With r²SCAN on r²SCAN+rVV10 geometries, we obtain for a surface Ni atom (bonded to 6 Si, and to Ti of the adsorbate; 1.4 Å below the adsorbate-free surface's top heavy atom) beside intact adsorbed Ti(OMe)4 on bare (010) surface of NiSi (space group Pnma, b < a and b < c) (coverage 0.89 per nm²) (remark: the thin slab distorts; the surface is metastable, as it has a lower form; partly dissociated, with a bond stretched by over 18%) a Bader atomic charge q(Ni) in the electronic ground state of -0.47 e and a Bader charge on core-ionised Ni, counting the hole's positive charge of -0.09 e.
With DFT-r2SCAN, we obtain for an Ni atom inserted into amorphous La2O3 (charge +3, mean over cells' lowest sites) (remark: a learned potential made the glass) a Bader charge on the Ni atom of 1.30 e and a M_tot of 2.3 Bohr magnetons.
With DFT-r2SCAN, we obtain for the nickel interstitial (Ni_i) in hafnium carbide (HfC) in Fm-3m a Bader charge on Ni of -0.04 e, a μ(Ni) of 0 Bohr magnetons, a defect relaxation volume of 15.3 Å^3, a d_min(Ni-C) of 2.02 Å and a d_min(Ni-Hf) of 2.27 Å.